DFT results

wurtzite AlN with 8.33% Zn and 8.33% Hf on the cation sublattice, (0001) film, equibiaxial strain -2%, one SQS realization, cell contents Al40Zn4Hf4N48
functional: DFT-LDA
remark: not checked against measurements
unit-cell parameter a: 3.081 Å
unit-cell edge c: 5.045 Å